DFT results

Crystal & Space group & Theory & Remark & Formation energy referenced to the Cm phases of InGaAl$_2$O$_6$ and InGaSc$_2$O$_6$ [meV/atom] \\
\hline
InGaScAlO6 & Cm & PBE & doubtful: the cell and its end members may not have kept one structure & 63.59 \\